Computed values

We ran r²SCAN on IrSc₂Ge (P2₁/m, no. 11) and found that its imaginary part of the interband dielectric function at 0.5 eV is 37, its imaginary part of the interband dielectric function at 0.75 eV is 26, its imaginary part of the interband dielectric function at 1 eV is 24, its imaginary part of the interband dielectric function at 1.25 eV is 20, its imaginary part of the interband dielectric function at 1.5 eV is 21 and its imaginary part of the interband dielectric function at 2 eV is 18. We ran r²SCAN on Zr₄AmLa₃O₁₄ (R3̄m, no. 166) and found that its m(Am) is 5.38 Bohr magnetons. We ran r²SCAN on Ru₂CaC₂ (I4/mmm, no. 139) and found that its number of 4d electrons per ruthenium atom in filled states is 7.0, its occupied Ru 4d band center relative to the Fermi level is -3.35 eV, its number of 2p electrons per carbon atom in filled states is 3.2 and its occupied C 2p band center relative to the Fermi level is -4.91 eV. We ran r²SCAN on Zr₅La (P6̄m2, no. 187) and found that its spectral width of the hyperbolic regime is 0.00 eV and its average imaginary part of the interband relative permittivity (800–2500 nm) is 60. We ran r²SCAN on Lu₅Si₃C (P6₃/mcm, no. 193) and found that its unscreened intraband plasma energy is 2.33 eV, its minimum unscreened plasma energy over polarizations is 1.53 eV, its lowest plasmon excitation energy is 15.78 eV, its solar-weighted absorptance of an optically thick sample is 51 %, its daylight transmittance of a 10 nm film is 28 % and its spectral width of the hyperbolic regime is 0.00 eV. We ran r²SCAN+U on TaNiCa₂O₆ (P2₁/m, no. 11) and found that its ΔHf is -2.8 eV/atom. We ran r²SCAN shifted to the HSE06 gap+SOC on C₇H₈BiBr₃Te (P2₁/c, no. 14) and found that its theoretical blueshift of the absorption onset from the bandgap is 0.04 eV, its energy at which direct absorption first reaches 10 per micrometre is 2.76 eV, its direct absorption coefficient at 589 nm is 0.00 per μm and its ideal solar cell efficiency for a 0.5 μm thick absorber with direct absorption only is 8.4 %. When SnSc₂O (Pnma, no. 62) is calculated with r²SCAN, the mean Bader effective charge QB of Sc is 1.61 e, the mean Bader effective charge QB of Sn is -1.81 e and the mean Bader effective charge QB of O is -1.41 e. When CaNi₂P₄O₁₄ (P1, no. 1) is calculated with r²SCAN+U, the dNN(P–O) is 1.48 Å, the dNN(Ni–O) is 1.99 Å and the dNN(Ca–O) is 2.23 Å. We ran r²SCAN on Zn₃Pd₂Ti₂ (C2/m, no. 12) and found that its cell volume per atom is 15 A^3/atom. When SrTaRh2 (P4/mmm) is calculated with r²SCAN, the plasma frequency ωp is 3.97 eV, the Fermi velocity vF (rms) is 3.82 ×10⁵ m/s, the figure of merit ρ0λ is 13.3 ×10⁻¹⁶ Ω m², the minimum plasma frequency is 2.85 eV, the maximum plasma energy ħω_p is 4.43 eV and the ρ0λ along the best axis is 11.5 ×10⁻¹⁶ Ω m². When La₂S₃ (I4̄2d, no. 122) is calculated with r²SCAN+rVV10, the number of 5d electrons per lanthanum atom in filled states is 1.8, the number of 4f electrons per lanthanum atom in filled states is 0.2, the band center ε_4f − E_VBM of occupied La states is -1.40 eV, the number of 3p electrons per sulfur atom in filled states is 4.7 and the band center ε_3p − E_VBM of occupied S states is -1.86 eV.